Formula  System  Theory  HOMO level [eV]  E(LUMO) (may correspond to a diffuse state) [eV]  Continuum-model energy of solvation [kJ mol⁻¹]  Dipole moment [D]
aqueous [Ag(OH)(H2O)]  linear, singlet  ωB97M-V/SMD//B3LYP-D4 with no outer waters  -9.426  0.461  -113.9  10.63
[SnF(OH)₃(H₂O)₂]⁰(aq)  octahedral, singlet  ωB97M-V/SMD//B3LYP-D4 with no outer waters  -10.972  0.178  -180.2  13.43